DFT results

Ta4Pd (space group I4/m) by r²SCAN -> atomic volume 17.4 A^3/atom
CoPtRhTa (space group Pmmm), uniaxial [001] strain of -1% by PBEsol+SOC -> density of states N(E) averaged over approximately EF ± 0.2 eV 0.539 states/eV per atom, largest atomic spin magnetic moment 0.649 μB, maximum absolute m_orb over all atomic sites 0.018 μB